Hf5C2 [R-3m], compare: mixture by BEEF-vdW against the same mixture relaxed again → reaction energy for formation from competing phases with the BEEF-vdW functional 28 meV/atom
In2NiMg8 [Immm] by r2SCAN → total magnetic moment per atom 0.00 μ_B/atom
Co2Be [I4/mmm] by r2SCAN → total magnetic moment per atom 0.00 μ_B/atom
BeNiMn6Nb4 [P-3m1] by r2SCAN → mean atomic volume 14.0 Å³/atom
CoKCsH3 [P3m1] by r2SCAN → calculated VBM–CBM gap 0.00 eV
BeMn3O4 [P-43m] by r2SCAN+U → mass density 4.40 g/cm^3
TiMgO2 [R-3m] by r2SCAN → incompressibility 177 GPa
Nb6Al2O11 [P-3m1], nonmagnetic calculation by r2SCAN+U → calculated lowest direct bandgap 1.29 eV